Crystal & Symmetry & System & Functional & Remark & Result \\
\hline
amorphous As$_2$Se$_3$ network & - & reaction Se-Se + H2 → Se-H + H-Se of one molecule with one Se-Se bond, representative 2.37 Å Se–Se bond, attacked Se with 1 Se + 1 As neighbours, leaving Se with 1 Se + 1 As at 101° to the bond & transition-state theory on r2SCAN+rVV10 & not checked against measurements; a learned potential made the glass; other bonds change too; no tunnelling or back reaction & lg A at 25 °C (prefactor A in s⁻¹, incl. ZPVE contribution) 12.1; log10(k/s⁻¹) at 400 °C, with the molecule already next to the bond -1.6; log10 per-bond rate (s⁻¹, equilibrated with 1 bar of gas, 400 °C) -7.5; lg A at 400 °C (prefactor A in s⁻¹, incl. ZPVE contribution) 11.7; log10(k/s⁻¹) at 900 °C, with the molecule already next to the bond 3.9; log10 per-bond rate (s⁻¹, equilibrated with 1 bar of gas, 900 °C) -1.4 \\
alpha-Al$_2$O$_3$ & R$\bar{3}$c, rhombohedral & Au$_{\mathrm{Al}}$ center, M$_{tot}$ = 0 μ_B at q = +2, M$_{tot}$ = 1 μ_B at q = +1 & DFT-HSE06 & such barriers missed their lab check, and real ones can be far lower & classical h⁺ capture barrier (CCD curve crossing, q$_{initial}$ = +1) 0.07 eV; hole capture barrier from Marcus theory (initial charge state +1) 0.04 eV \\
clean Mo(110) surface & - & band of the symmetric W-F stretch of F bonded to Mo and W (one mode per cell) at the reacting site before the step WF4* → WF3* + F* (earlier: WF6 dissociates at its bond to F, then the fragment gives F to the face), cell area 1.1 nm² & rev-vdW-DF2 & not checked against measurements & IR intensity per cell with the field normal to the surface 13 km/mol \\
zinc blende CdTe & - & P$_{\mathrm{Te}}$-P$_{\mathrm{Te}}$, charge +1, C2v symmetry, local vibrational mode: the 5th highest of 5, shared by the defect's P and P & DFT-r2SCAN & - & fraction of the mode's kinetic energy on one of the two P atoms of the defect 0.42; proportion of the vibrational mode's kinetic energy carried by the other atom of the defect's P pair 0.40; mode KE fraction on one Cd at 2.60 Å from defect P (max. of 4 values) 0.04; 2nd largest fractional contribution to the mode kinetic energy among the 4 Cd neighbours 2.60 Å away from the P of the defect 0.04; 3rd largest fractional contribution to the mode kinetic energy among the 4 Cd neighbors 2.60 Å away from the P of the defect 0.04; 4th highest kinetic energy distribution (KED) fraction among the 4 cadmium atoms 2.60 Å from the defect's phosphorus 0.04 \\
amorphous In-Ga-Zn oxide (In:Ga:Zn = 3:2:1) & - & O atom (bonded to 1 In and 2 Ga at 1.89 to 2.14 Å), defect-free, quenched sample 3 & LAK on r2SCAN geometries & such values missed their lab check; a learned potential made the glass & NQCC C_Q for ¹⁷O 4.02 MHz \\
InGaZnO$_4$ quenched into the amorphous state at 3 K ps⁻¹ & - & O atom (bonded to 1 In, 1 Ga and 2 Zn; 3.58 Å from the defect) at interstitial H (charge -1; as H on metal; nearest metals In at 1.8 Å, Zn at 2.5 Å, Ga at 2.9 Å, In at 3.1 Å and Ga at 3.1 Å) & HSE06 on r2SCAN geometries & such values missed their lab check; a learned potential made the glass; usually not the lowest form at this charge; includes a lasting rearrangement of the glass & NQCC C_Q for ¹⁷O -2.64 MHz \\
interstitial F in non-crystalline In-Ga oxide of metal ratio In:Ga = 3:1 & - & site where it relaxes to a fluoride ion in the -1 charge state, F coordinated to Ga (1.98 Å) and In (2.24 Å), Fermi level at the CBM, relative to ½F$_2$ & DFT-HSE06 & a learned potential made the glass; not checked against measurements; one site in one model; includes a lasting rearrangement of the glass & E$_{form}$, charge state -1 -2.60 eV \\
reaction Ru(C6H6)(chd)* + O* → Ru(cyclo[CH2CHCHCHCHCH])(C6H6)* + OH* on Ru(10-11) & - & chd: 1,3-cyclohexadiene & harmonic transition-state theory on rev-vdW-DF2 & this method missed its lab check on barriers & log10 of the site-normalized forward rate constant in s⁻¹ at unit coverages, 200 °C -8.0; log10 of the site-normalized forward rate constant in s⁻¹ at unit coverages, 300 °C -4.1; log10 of the site-normalized forward rate constant in s⁻¹ at unit coverages, 400 °C -1.4 \\